compound; symmetry; method; result
Cd8Cu4Na; I4/mmm, No. 139; r²SCAN+rVV10; "elongation of the Wulff shape 1; flatness of the equilibrium crystal habit 1.03; Wulff area ratio A_{hkl}/A_total for the dominant form 25 %; average surface energy of the equilibrium crystal shape 1.054 J/m²; E_f of a 5 nm nanoparticle 0.115 eV atom⁻¹; equilibrium crystal shape (ECS) sphericity Ψ 0.97"
KNaMg3O4; Cm; r²SCAN; minimum anti-site pair energy -0.11 eV